Calculated properties

When intermetallic Ti2IrNi3 (R-3m, no. 166) is calculated with r²SCAN (remark: doubtful), the orientationally averaged unscreened plasma frequency is 3.095 eV, the ωp (basal plane) is 3.016 eV and the free-carrier plasma energy in the c direction is 3.247 eV.